Simulation summary

Mg$_3$YZn$_4$ intermetallic (P4/mmm, #123) by OFR2 -> density of states within about 0.2 eV of the Fermi level 0.412 states/eV per atom
ordered Zr$_{0.5}$Ti$_{0.5}$Zn$_5$ (C2/m, #12) by PET-OMat-S (machine-learned potential) -> volume 16 Å³ per atom